Calculated properties

With RPBE//rev-vdW-DF2, we obtain for the reaction Mo(C6H6)2(g) + 18 N2H4(g) → Mo(s) + 12 HCN(g) + 24 NH3(g) (remark: this method missed its lab check, putting depositions too far uphill) a reaction energy (electronic) of -13.65 eV, a reaction free energy at 200 °C with each gas at 1 bar of -28.39 eV, a reaction free energy at 300 °C with each gas at 1 bar of -31.08 eV and a reaction free energy at 400 °C with each gas at 1 bar of -33.78 eV. Calculations on the reaction Co(Me-amd)2(g) + 2 SiH4(g) → CoSi2(s) + C2H4(g) + C2H2(g) + 4 HCN(g) + 8 H2(g) (Me-amd: N,N'-dimethylacetamidinate) with optB88-vdW//rev-vdW-DF2 (remark: this method missed its lab check, putting depositions too far uphill) yield a reaction energy (electronic) of 7.30 eV, a reaction free energy at 200 °C with each gas at 1 bar of -1.01 eV, a reaction free energy at 300 °C with each gas at 1 bar of -2.45 eV and a reaction free energy at 400 °C with each gas at 1 bar of -3.90 eV.